First-principles data

An O atom (bonded to 2 In, 1 Ga and 1 Zn; 3.44 Å from the defect) at an O vacancy holding one H (charge -1; as H on metal; the missing O was bonded to 3 In and 1 Ga; nearest metals Ga at 1.5 Å, Zn at 1.9 Å, Ga at 2.2 Å, Zn at 3.2 Å and Ga at 3.3 Å) in glassy InGaZnO4 was studied in LAK on r2SCAN geometries (remark: such values missed their lab check; a learned potential made the glass; metals trap two of the electrons, and in HSE06 such forms are almost never as stable as charge +1), where its ¹⁷O QCC (C_Q) equals 1.88 MHz.